Simulation summary

rev-vdW-DF2 gives the reaction TiCpCl3* → Ti(cyclo[CCHCHCHCH])Cl3* + H* on Si-terminated C54-TiSi2(111) precovered with 8.8 Cl per nm² (cell cross-section 1.36 nm^2) (remark: this method missed its lab check on clean surfaces' barriers; the barrier may be too high, as the path starts above the reactants' lowest state; the surface itself rearranges; counts from the reactant's rearranged layer; the top may be too high, as its layer is in a higher form than the reactant's; the search may have missed a lower arrangement of the layer; may include a further rebuilding of the surface) an energy of the transition state relative to the gas-phase reactant of 1.89 eV and an energy of the transition state less that on the clean surface, both relative to the gas of 1.53 eV.

rev-vdW-DF2 gives the CH3C(O)CHC(CH2)O/Pt(111) adsorption system a shortest bond from adsorbate C to surface Pt of 2.11 Å, a shortest bond from adsorbate O to surface Pt of 2.15 Å, a longest C-C bond length within the adsorbate of 1.50 Å and a longest C-O bond length within the adsorbate of 1.28 Å.

PBEsol at r2SCAN's lattice predicts that a nitrogen–carbon defect pair (NO–CAl) in sapphire (Al2O3) (charge -2, C1 symmetry, local vibrational mode: the only one, mainly a stretch of C-N) (remark: its lab check passed, but had no case like this) has a harmonic wavenumber of 1691 cm-1.

r2SCAN+rVV10 gives the chlorine-terminated (100) surface of Si0.5Ge0.5 in the 2×1 reconstruction, each dimer atom singly capped, following adsorption of 13.1 oxygen atoms per square nanometer (1.23 nm^2 surface supercell) (remark: a rebuilt layer, which a real surface needn't reach; from a provisional projection; one random arrangement of the alloy) a mean O-Si ICOHP (added O bonded to 2 Si, with at least one of those over 0.6 Å above it) of -8.70 eV and a mean O-Si bond order ICOBI (added O bonded to 2 Si, with at least one of those over 0.6 Å above it) of 0.76.

transition-state theory on HSE06-D3(BJ)//r2SCAN+rVV10 predicts that the reaction N-H* + HfCp2Me2 → N-Hf(C5H5)2Me* + CH4 (HfCp2Me2 = bis(cyclopentadienyl)dimethylhafnium) on AlN(0001), with NH2 on three in four of the top Al atoms and NH3 on the rest (1.00 nm² cell, gas at 10 Pa) (remark: r2SCAN+rVV10 missed its lab check on sticking probabilities; a higher saddle may lie on the way; an approximate top, which may be no true saddle; the polar slab has an unscreened field; the saddle may be that of another motion; with estimated vibrations) has a Arrhenius activation energy of the reaction from the adsorbed state (250 °C) of 2.33 eV, a log10 of the rate constant of the reaction from the adsorbed state in s⁻¹ (250 °C) of -10.5, a log10 of the reverse rate constant in s⁻¹ (250 °C) of -8.0 and a log10 of the reaction probability per collision (250 °C) of -21.6.

PBE0-D3(BJ)/SMD//B3LYP-D4 with no outer waters gives the aqueous equilibrium [WO2(C2H4NO2)(OH)(H2O)] + C2H5NO2 ⇌ [WO2(C2H4NO2)(C2H5NO2)(OH)] + H2O (ligand, in any protonation state: glycinate) (remark: not checked against measurements, and ωB97M-V/SMD's mean absolute error on binding constants is 8.1 log units) a log10 of the equilibrium constant at 25 °C of 2.7.

r2SCAN+rVV10 gives an adsorbed Mo 2-mer on clean rutile-type TiO2(110) (most stable cluster geometry obtained, surface reaction not included) (remark: this method missed its lab check; depends on the slab's thickness) a binding energy per atom against isolated adatoms (positive if bound) of 0.75 eV, an energy to detach one atom as an isolated adatom of 1.49 eV, an energy per atom relative to the bulk metal of 2.81 eV and a binding energy per atom against free atoms (positive if bound) of 3.17 eV.

RPBE//r2SCAN+rVV10 predicts that the etch step (*O)3Ti(OH) + HF(g) + H2O(g) → (*O)3TiF + H2O(g) + H2O(g) (HF replacing OH, with H2O as the proton's relay; Ti in place of the reacting Si atom) on low-cristobalite SiO2(101) carrying 4.9 single silanol (≡Si–OH) sites per nm² (supercell cross-section 1.63 nm²) (remark: r2SCAN+rVV10 missed its lab check on barriers; a barrierless path may exist; a higher saddle may lie on the way; the saddle covers only a later part of the step; the saddle covers only part of the step) has a reverse barrier (from the adsorbed products) of 0.34 eV.

PBEsol on HSE06 geometries predicts that a vacancy–vacancy defect pair (VSi–VO) in sinoite (Si2N2O) (charge 0, spin 1, about C1 symmetry, nucleus: Si with 1 O at 1.64 Å and 3 N at 1.71 to 1.74 Å, 4.55 Å from the atom with the most spin) (remark: the ground state is unsure) has a net spin on the atom (in its Voronoi cell) of 0.018 electrons.

harmonic transition-state theory on r2SCAN+rVV10//rev-vdW-DF2 predicts that the reaction Ni(CH3NC(CH2)NCH3)(Me-amd)* → Ni(Me-amd)* + CH3NC(CH2)NCH3* on Si-terminated NiSi2(111) (Me-amd: N,N'-dimethylacetamidinate) (remark: the same calculation in rev-vdW-DF2 missed its lab check on barriers) has a log10 of the forward rate constant in s⁻¹ (200 °C) of 10.7, a log10 of the forward rate constant in s⁻¹ (300 °C) of 11.0, a log10 of the forward rate constant in s⁻¹ (400 °C) of 11.2 and a log10 of the backward rate constant in s⁻¹ (300 °C, per site at unit coverages) of 2.6.

PBEsol on r2SCAN geometries predicts that an extra Mg atom in hydrogenated amorphous silicon carbide (SiC:H) with 42% H (mean over cells' lowest sites) (remark: not checked against measurements; the glass is a bond-switching model) has a transition level above valence band (+2/0) of 0.55 eV.

r2SCAN-D4//ωB97X-D3(BJ) gives the reactant complex of the gas-phase abstraction Ni(EtCp)2 + H → Ni(cyclo[C(CHCH3)CHCHCHCH])(EtCp) + H2 (calculated as a doublet) (remark: not checked against measurements) an enthalpy at 298 K relative to the separated reactants of -120.4 kJ/mol.

ωB97X-D3(BJ) gives the formation of W(BCl2O)Cl5 from WOCl4 and BCl3 via gas-phase addition a B-Cl distance (broken bond, in the product) of 5.40 Å, a B-Cl Mayer bond order (broken bond, in the product) of 0.00, a W-Cl distance (new bond in the product) of 2.27 Å, a W-Cl Mayer bond order (new bond in the product) of 1.23, a B-O distance (new bond in the product) of 1.36 Å and a B-O Mayer bond order (new bond in the product) of 1.16.

HSE06 on r2SCAN+rVV10 geometries predicts that antipolar orthorhombic (Pbca) ZrO2 doped with 3.12 cat.% Ba, charge-compensated by oxygen vacancies on 1.56% of the O sites (coherent with the (111) plane of the polar phase at -3% biaxial strain, in its own most stable orientation, one SQS supercell (Zr31BaO63)) (remark: not checked against measurements) has a highest filled level relative to the polar Pca21 film's (aligned at the anions) of -0.05 eV and a lowest empty level relative to the polar Pca21 film's (aligned at the anions) of 0.03 eV.

PBE0-D3(BJ) predicts that gaseous MoF5(NiPr2) has a dipole moment of 6.75 D, a HOMO energy of -8.18 eV, a calculated HOMO-LUMO gap of 3.84 eV, a zero-point energy of 546.2 kJ/mol, a standard entropy at 298 K of 538 J/(mol K) and a harmonic wavenumber of the strongest infrared band of 695 cm-1.

optB88-vdW//r2SCAN+rVV10 predicts that the reaction Hf(NMe2)4 → Hf(NMe2)3* + NMe2* (Hf(NMe2)4 = tetrakis(dimethylamido)hafnium) at a full inhibitor layer of butylphosphonic acid (bound by BuPO3H2 → PC4H10O3* + ½ H2; 5.9 per nm²) on pristine Mo(110) (simulation cell cross-section 1.54 nm²) (remark: not checked against measurements; a structure isn't fully relaxed; a surface atom is drawn up, over an unknown barrier; an inhibitor lifts off the surface, over an unknown barrier; includes a rearrangement of the surface; its electronic state is in doubt; the inhibitors move aside, over an unknown barrier; the top may be a constrained point on the way into the layer) has a transition-state energy (relative to the separated reactants) of 5.55 eV and a shift of the transition-state energy by the inhibitor (inhibited less uninhibited surface, each at its best site) of 8.31 eV.

r2SCAN on r2SCAN+rVV10 geometries predicts that an unsupported 12-cation-layer (001) slab cleaved from ferroelectric o-Hf0.5Zr0.5O2 (Pca21) (polarization along c, alternating Hf and Zr planes, 1×2 supercell, 1 O²⁻ moved from the negative to the positive surface per 53 Å² cell) (remark: not checked against measurements) has a surface energy (mean of both faces) of 1.9 J/m2, an energy relative to the bulk monoclinic (P21/c) phase of 323.0 meV per cation, an energy of the crystal that it was cut from relative to the bulk monoclinic (P21/c) phase of 55.3 meV per cation and a vacuum level at the polarization's positive face minus that at its negative face of -0.19 eV.

r2SCAN-D4//ωB97X-D3(BJ) gives the gas-phase dissociative ionization e⁻ + Me2O → OCH3⁺ (rearranged) + CH3 + 2 e⁻ (parent molecule: dimethyl ether) a thermochemical threshold energy at 0 K of 10.58 eV.

r2SCAN with semicore states gives a Ga atom (bonded to 5 O at 1.83 to 2.08 Å) in a-In–Ga–Zn–O with cation ratio In:Ga:Zn = 1:3:6 (quenched sample no. 4, free of defects) (remark: such values missed their lab check; a learned potential made the glass) a quadrupole coupling C_Q of ⁷¹Ga of -9.6 MHz.

transition-state theory on rev-vdW-DF2//r2SCAN+rVV10 gives (cyclopentadienyl)tris(dimethylamido)hafnium adsorbed on a full inhibitor layer of 1-octanethiol (bound by OctSH → C8H17S* + ½ H2; 6.1 per nm²) on pristine Cu(111) (1.48 nm² periodic slab, gas held at 10 Pa) (remark: not checked against measurements; with estimated vibrations) a log10 of the equilibrium fractional coverage by the intact molecule, ignoring reactions (250 °C) of -11.7.

HSE06 on r2SCAN+rVV10 geometries gives Sc-doped wurtzite GaN with Sc on 50% of cation sites ((0001) film, 0% biaxial strain, one Ga24Sc24N48 SQS, lowest-barrier unconstrained switching path found, 48 f.u.) (remark: not checked against measurements) a switching barrier of 63.2 meV per formula unit.

DFT-r2SCAN predicts that an O atom (neighbours Zn at 1.99 Å (which has 4 O), Zn at 2.04 Å (4 O), Zn at 2.08 Å (5 O), In at 2.20 Å (6 O); 2.51 Å from the defect) at interstitial H (charge -1; as H on metal; nearest metals Zn at 1.6 Å, Zn at 1.9 Å, In at 2.5 Å, Zn at 2.7 Å and In at 2.8 Å) in InGaZnO4 (amorphous, quench rate = 3 K/ps) (remark: such values missed their lab check; a learned potential made the glass; usually not the lowest form at this charge; includes a lasting rearrangement of the glass) has a quadrupole coupling C_Q of ¹⁷O of 2.45 MHz and a field-gradient asymmetry η of 0.78.

RPBE//rev-vdW-DF2 gives Al(C2H5)3Br(ads) → Al(C2H5)2Br(ads) + C2H5(ads) on Al3Ta(110) with Al termination (remark: this method puts whole depositions too far uphill) a reaction energy (each species adsorbed separately) of -0.38 eV.

r2SCAN with spin–orbit coupling predicts that BaPdSb2 (Cmcm, no. 63) (r2SCAN-relaxed structure, a < c < b) (remark: without dispersion, so weakly bound layers or chains may lie too far apart) has a ballistic conductance per area (across the (001) plane) of 0.309 ×10¹⁵ S/m², a ballistic conductance per area (across the (100) plane) of 0.257 ×10¹⁵ S/m², a ballistic conductance per area (across the (010) plane) of 0.132 ×10¹⁵ S/m², a ballistic conductance per area (across the (110) plane) of 0.251 ×10¹⁵ S/m², a ballistic conductance per area (across the (101) plane) of 0.298 ×10¹⁵ S/m² and a ballistic conductance per area (across the (011) plane) of 0.303 ×10¹⁵ S/m².